Formula  Space group  System  Method  Remark  Result
zinc-blende GaP  F-43m  Li on Ga's site, charge -2  r2SCAN  -  P Bader charge averaged over 4 atoms located 2.3 Å from the center of the defect -0.89 e; Ga Bader charge averaged over 11 atoms located 3.8 Å from the center of the defect 0.79 e
AlN2Ti  I4_1/amd, tetragonal  P bound to the N vacancy, P next to 3 Al and 3 Ti  r2SCAN  -  Bader charge on P -1.92 e; phosphorus atomic volume V from Bader partitioning 17.6 Å³
HfSiO4  I41/amd  P on Si's site next to Y on Hf's site, charge -2, atom: P with 3 O at 1.57 to 1.59 Å and 1 Si at 2.30 Å, part of the defect  r2SCAN  -  ground-state q_Bader(P) 2.30 e
P_i in amorphous W36Si14N50  -  relaxed from the largest voids, mean over sites  r2SCAN  a learned potential made the glass  Bader charge of P at the transition state of the easiest hop -0.24 e; Bader volume of P at the transition state of the easiest hop 17.3 Å³; P magnetic moment at the saddle point of the easiest hop 0 Bohr magnetons; distance between P and the closest neighboring atom at the saddle point of the lowest-barrier jump 2.06 angstrom
NTa  P-6m2, hexagonal  interstitial P diffusion, at rest P takes a site of N and pushes that atom out, at the highest saddle for diffusion within the (001) plane, P next to 3 N and 3 Ta  r2SCAN  -  Bader charge on P -0.28 e; phosphorus atomic volume V from Bader partitioning 10.6 Å³
zinc-blende InP  F-43m  Mg on In's site next to P on In's site, charge +1  r2SCAN  -  QTAIM charge of a single P atom 1.3 Å away from the defect centre -0.70 e; QTAIM charge of a single P atom 2.1 Å away from the defect centre 0.06 e; P Bader charge averaged over 2 atoms located 3.0 Å from the center of the defect -0.55 e; P Bader charge averaged over 2 atoms located 3.3 Å from the center of the defect -1.05 e; In Bader charge averaged over 2 atoms located 3.5 Å from the center of the defect 0.82 e; In Bader charge averaged over 2 atoms located 3.6 Å from the center of the defect 0.82 e
P_i in amorphous Hf41Si11N48  -  relaxed from the largest voids, mean over sites  r2SCAN  a learned potential made the glass  P Bader charge at the local minimum -1.59 e; volume of the Bader basin of P at its resting site 24.9 Å³; on-site magnetic moment of phosphorus in its relaxed configuration 0 Bohr magnetons; distance from P to its nearest neighbor at rest 2.40 angstrom
P_i in amorphous Ta75Si25  -  relaxed from the largest voids, mean over sites  r2SCAN  a learned potential made the glass  P Bader charge at the local minimum -1.65 e; volume of the Bader basin of P at its resting site 16.8 Å³; on-site magnetic moment of phosphorus in its relaxed configuration 0 Bohr magnetons; distance from P to its nearest neighbor at rest 2.40 angstrom
Al2Pt  Fm-3m, cubic  P bound to the Al vacancy, P next to 4 Pt and 6 Al  r2SCAN  -  Bader charge on P -0.20 e; phosphorus atomic volume V from Bader partitioning 17.4 Å³